* Cu-Ir compound Cu3Ir (I4/mmm, tetragonal): PBEsol θ_D from the mean sound velocity 319.5 K
* InAlGa2S6 (indium aluminum gallium sulfide) (Cm, monoclinic): PBEsol θ_D from the mean sound velocity 356.4 K
* Sc3SiO (P4/mbm, tetragonal): PBEsol θ_D from the mean sound velocity 562.7 K
* SrAg2Te2 (strontium silver telluride) (I4/mmm, tetragonal): PBEsol θ_D from the mean sound velocity 168.2 K